{"compound": "a-Sn0.71W0.16Zn0.13O2.03", "method": "r²SCAN+rVV10", "remark": "a learned potential made the glass", "minimum thermal conductivity at 300 K (Cahill-Pohl model) [W m⁻¹ K⁻¹]": 0.89, "Cahill-Pohl lower limit to the thermal conductivity at high T [W m⁻¹ K⁻¹]": 0.98, "longitudinal sound velocity [km/s]": 4.70, "shear wave velocity [km/s]": 2.50}
{"compound": "Si23Ta77 metallic glass", "method": "r2SCAN meta-GGA", "remark": "a learned potential made the glass", "ρ (Kubo-Greenwood, 300 K) [micro-ohm cm]": 183}
{"compound": "a-Si0.48Sr0.47Ti0.05OxNy (N/(N+O) = 0.39)", "method": "r2SCAN meta-GGA", "remark": "a learned potential made the glass", "ΔE_form [eV atom⁻¹]": -2.370}
{"compound": "amorphous As37Te35Se28", "method": "r²SCAN with HSE06's shift", "remark": "a learned potential made the glass; this method failed a lab check: Tauc gap, between like materials", "computed Tauc gap energy E_T [eV]": 0.946}